Calculated properties

the reaction CH2C(O)CHCHCHCH* + O* → CH2C(O)CHCHCHC* + OH* on Pt(111) by optB88-vdW//rev-vdW-DF2 (remark: not checked against measurements) => reaction energy for separately adsorbed reactants and products 0.23 eV
reaction CHOH* → CH* + OH* on Mo/Si-terminated tetragonal MoSi2(110) by optB88-vdW//rev-vdW-DF2 (remark: not checked against measurements) => reaction energy for separately adsorbed reactants and products -2.02 eV
H-terminated Ge(110) except at the reaction site, reaction SiH2CH3* + H* → SiH2* + CH4(g) (elimination from an adsorbed fragment; the group's CH3 leaves with the other site's H) at two bonded surface atoms (Ge-SiH2CH3 and Ge-H), cell cross-section 1.36 nm² parallel to the surface by rev-vdW-DF2//r²SCAN+rVV10 (remark: not checked against measurements; other bonds change too) => overall reaction energy, products separated 0.95 eV, reaction energy, final state = products on the surface before desorption 0.85 eV, desorption energy E_des (gaseous product) 0.10 eV
amorphous SiC:H with a hydrogen content of 42 at.% (simulation cell Si40C44H60), reaction Si-C + CH3OH → Si-OCH3 + H-C of one molecule with one Si-C bond, scission of one typical 1.86 Å bond, first shell of attacked Si: 1 H + 3 C, of departing C: 4 Si, Si–C–Si angles involving this bond 95°, 104° and 109° by r²SCAN on r²SCAN+rVV10 geometries (remark: the same calculation in r2SCAN+rVV10 missed its lab check on reaction energies; the glass is a bond-switching model) => overall reaction energy from the free gas molecule and guest-free glass to the product (negative if downhill) 1.59 eV
surface reaction between Al(CH3)3Cl* and NiCl* giving Al(CH3)2Cl* and Ni(CH3)Cl* on nickel (111) by optB88-vdW//rev-vdW-DF2 (remark: this method puts whole depositions too far uphill; a bond is so stretched that an adsorbate may be little more than its pieces; a pose with a barely broken bond is lower) => reaction energy for separately adsorbed reactants and products -0.49 eV
reaction Si3H8* → SiH3SiH2* + SiH3* on Ni/Si-terminated NiSi(111) precovered with 2.6 PF3 per nm², 1.16 nm² of surface per periodic cell by r²SCAN+rVV10//rev-vdW-DF2 (remark: not checked against measurements; an adsorbed state may be short-lived) => reaction energy for separately adsorbed reactants and products -1.57 eV
surface reaction Al(CH2CHCH2)(C2H5)_ads → Al(CH2CHCH2)_ads + C2H5_ads on Ni2Al3(10-11), Al termination by RPBE//rev-vdW-DF2 (remark: this method puts whole depositions too far uphill) => reaction energy for separately adsorbed reactants and products -0.17 eV
bare wurtzite ZnO(10-10), reaction SiH2Cl2 → SiH2Cl* + Cl* (dissociative adsorption), calculated in a cell of 1.34 square nanometers by RPBE//r²SCAN+rVV10 (remark: not checked against measurements; the path is probably at a poor site) => final-state energy referenced to the separated reactants -1.32 eV
reaction W((CH3)3CN)2(N(CH3)2)2* → W((CH3)3CN)(N(CH3)2)2* + (CH3)3CN* on W(110) by r²SCAN+rVV10//rev-vdW-DF2 (remark: this method puts whole depositions too far uphill) => reaction energy for separately adsorbed reactants and products -1.94 eV
ZnF2(110) carrying one additional ZnF2 formula unit, ligand transfer F* + AlCl(CH3)2 → CH3* + AlFCl(CH3), which hands CH3 to the added Zn atom (originally bonded to 5 F), simulation cell with a 1.65 nm² cross-section parallel to the surface by HSE06-D3(BJ)//r²SCAN+rVV10 (remark: not checked against measurements; a surface atom is also pulled from its site) => ΔE_rxn (separated reactants → separated products) -0.78 eV, reaction energy to the adsorbed products, referenced to the separated reactants, excluding desorption -2.75 eV, desorption energy of the product molecule 1.97 eV
Ti(0001) with 7.6×10¹⁴ F/cm² on its terrace, etch step *TiF2 + *F → TiF3(g) (the Ti is an adatom, and takes F from the terrace), simulation cell with a 1.19 nm² cross-section parallel to the surface by r²SCAN+rVV10 (remark: not checked against measurements; r2SCAN+rVV10's magnetism here may be an artefact) => ΔEr for forming the adsorbed products, before they desorb 0.71 eV
a-InGaZnO4, reaction In-O + NH3 → In-NH2 + H-O of one molecule with one In-O bond, one 2.13 Å bond taken as typical, In (attacked, 5 O neighbours) and O (leaving, 1 Ga, 2 Zn and 1 In neighbours at 110°, 114° and 116° to the bond) by PBE0-D3(BJ) on r²SCAN+rVV10 geometries (remark: the same calculation in r2SCAN+rVV10 missed its lab check on reaction energies; a learned potential made the glass; other bonds change too; the search is unsure in glasses with a metal) => overall reaction energy from the free gas molecule and guest-free glass to the product (negative if downhill) 1.60 eV
Ir(cyclo[CCHCHCHCH])(cod)* dissociation on Ir(100) (yielding Ir(cod)* + cyclo[CCHCHCHCH]*), cod: 1,5-cyclooctadiene by rev-vdW-DF2 (remark: this method puts whole depositions too far uphill; an adsorbate's ring lies on the surface, and has nearly left its metal) => reaction energy for separately adsorbed reactants and products 0.29 eV
the reaction CCHCHCHCCHCHC* → CHCHCHC* + CCHCHC* on Rh(111) precovered with 6.0 O per nm², 1.01 nm² cell by optB88-vdW//rev-vdW-DF2 (remark: not checked against measurements; the layer rearranges into a higher form than its reference, and a lower one may exist) => reaction energy for separately adsorbed reactants and products 0.42 eV
surface reaction PH(ads) → H(ads) + P(ads) on Al-terminated NiAl(100) by r²SCAN+rVV10//rev-vdW-DF2 (remark: not checked against measurements) => reaction energy for separately adsorbed reactants and products -0.63 eV
amorphous Hf2Si2O5N2, reaction Si-N + HCl → Si-Cl + H-N of one molecule with one Si-N bond, lowest found in a search over such bonds by r²SCAN+rVV10 (remark: this method missed its lab check on reaction energies; a learned potential made the glass; the search is unsure in glasses with a metal) => overall reaction energy from the free gas molecule and guest-free glass to the product (negative if downhill) -1.18 eV
Mo(NH3)P* decomposition to Mo(NH3)* + P* over Mo/N-terminated β-Mo2N(001) by optB88-vdW//rev-vdW-DF2 (remark: this method puts whole depositions too far uphill) => reaction energy for separately adsorbed reactants and products 0.11 eV
non-crystalline SiO2 bearing 4.1 surface OH groups per nm², reaction O-H* + O-Sn(OMe)3* → (O)2Sn(OMe)2* + MeOH (later ligand exchange; following O-H* + Sn(OMe)4 → O-Sn(OMe)3* + MeOH; the grafted Sn is bonded to one O and one OH of the surface), calculated in a cell of 1.45 square nanometers by rev-vdW-DF2//r²SCAN+rVV10 (remark: not checked against measurements; one patch of a glass that a learned potential made) => energy of reaction including desorption of the gaseous product 0.75 eV, reaction energy, separated-product limit, at the best site found 0.57 eV, ΔE to the adsorbed products (before desorption) -0.02 eV, desorption energy of the gaseous byproduct 0.77 eV
reaction TaH3(cyclo[CCHCHCHCH])(Cp)* → TaH3(Cp)* + cyclo[CCHCHCHCH]* on N-terminated ε-TaN(10-11) by r²SCAN+rVV10//rev-vdW-DF2 (remark: this method puts whole depositions too far uphill; an adsorbate's ring lies on the surface, and has nearly left its metal) => reaction energy for separately adsorbed reactants and products -0.27 eV
formation of CH* and N* from HCN* on the Al/Co-terminated CoAl(110) slab with Al preadsorbed at an areal density of 14.3 nm⁻², 0.91 nm² of surface per periodic cell by optB88-vdW//rev-vdW-DF2 (remark: not checked against measurements; the surface itself rearranges) => reaction energy for separately adsorbed reactants and products -1.79 eV
the reaction SiH4* → SiH3* + H* on Ru(0001) precovered with 3.1 Me-amd per nm², 1.59 nm² cell, Me-amd: N,N'-dimethylacetamidinate by RPBE//rev-vdW-DF2 (remark: not checked against measurements; an adsorbed state may be short-lived; it may split as it lands) => reaction energy for separately adsorbed reactants and products -1.11 eV
H atom transfer from adsorbed CHNH2 to the Si-terminated Mo5Si3(110) surface, leaving CHNH* by rev-vdW-DF2 (remark: not checked against measurements) => reaction energy for separately adsorbed reactants and products -0.44 eV
CH3C(CH2)N* → CH2C(CH2)N* + H* step on the (001) face of Al/Cu-terminated η2-CuAl, indexed with b < c < a by optB88-vdW//rev-vdW-DF2 (remark: not checked against measurements) => reaction energy for separately adsorbed reactants and products 0.15 eV
RuAl(110) with 4.0 F per nm² on the terrace, etch step *RuF3 + *F → RuF4(g) (the Ru is an adatom, and takes F from the terrace), simulation cell with a 1.00 nm² cross-section parallel to the surface by rev-vdW-DF2//r²SCAN+rVV10 (remark: not checked against measurements; a structure isn't fully relaxed; its electronic state is in doubt; r2SCAN+rVV10's magnetism here may be an artefact) => reaction energy to the adsorbed product in its lowest form found 0.09 eV